Calculated properties

crystal  system  functional  remark  result
CH₃OH* → CH₃O* + H* on Ru(101̄5) with 1.2 nm⁻² of preadsorbed 1,3-cyclohexadiene  1.69 nm² cell, chd: 1,3-cyclohexadiene  r²SCAN+rVV10//rev-vdW-DF2  the same calculation in rev-vdW-DF2 missed its lab check on clean surfaces' barriers  activation barrier from the adsorbed reactant 0.59 eV; reverse activation barrier from the separately adsorbed products 1.58 eV
Cl loss from Si₂Cl₆* to give SiCl₂SiCl₃* and Cl* on the Si-terminated (110) facet of Mo₃Si already carrying 8.9 Si adatoms per nm²  periodic surface cell of 1.35 square nanometres  r²SCAN+rVV10//rev-vdW-DF2  the same calculation in rev-vdW-DF2 missed its lab check on clean surfaces' barriers; the saddle is mainly another motion than the bond's breaking  activation barrier from the adsorbed reactant 0.60 eV; energy of the transition state relative to the gas-phase reactant -0.02 eV
the reaction RuH2(PF3)4* → RuH2(PF3)3* + PF3* on Al-terminated RuAl(100) precovered with 1.9 CH3CH(CH2)CH3 per nm²  1.61 nm² cell  optB88-vdW//rev-vdW-DF2  the same calculation in rev-vdW-DF2 missed its lab check on clean surfaces' barriers; an adsorbed state may be short-lived; further bonds break past the saddle  activation barrier from the adsorbed reactant 0.50 eV
dissociation of adsorbed CHCCCHCCHO into adsorbed CHCCCHCCO and H on Ir(100)  -  RPBE//rev-vdW-DF2  -  activation barrier from the adsorbed reactant 0.40 eV
H₂(ads) → 2 H(ads) on Rh(111) covered with 7.9 NH nm⁻²  periodic surface cell of 1.01 square nanometres  optB88-vdW//rev-vdW-DF2  the same calculation in rev-vdW-DF2 missed its lab check on clean surfaces' barriers; the layer rearranges into a higher form than its reference, and a lower one may exist  activation barrier from the adsorbed reactant 0.48 eV; reverse activation barrier from the separately adsorbed products 0.34 eV; energy of the transition state relative to the gas-phase reactant 0.36 eV
the reaction Al(N(CH3)2)(iPr-amd)* → Al(iPr-amd)* + N(CH3)2* on Al-terminated NiAl(100)  iPr-amd: N,N'-diisopropylacetamidinate  optB88-vdW//rev-vdW-DF2  the same calculation in rev-vdW-DF2 missed its lab check  activation barrier from the adsorbed reactant 0.91 eV
elementary step Al(CH₃)I₂* → Al(CH₃)I* + I* on the Al/Cu-terminated θ-CuAl₂(101) surface  -  optB88-vdW//rev-vdW-DF2  the same calculation in rev-vdW-DF2 missed its lab check; the saddle has no imaginary mode on a rigid slab; the saddle is mainly another motion than the bond's breaking  activation barrier from the adsorbed reactant 0.00 eV; energy of the transition state relative to the gas-phase reactant -1.71 eV
reaction AlH₃Cl* → AlH₃* + Cl* on Al-terminated D023-ZrAl₃(110)  -  rev-vdW-DF2  this method missed its lab check  activation barrier from the adsorbed reactant 0.15 eV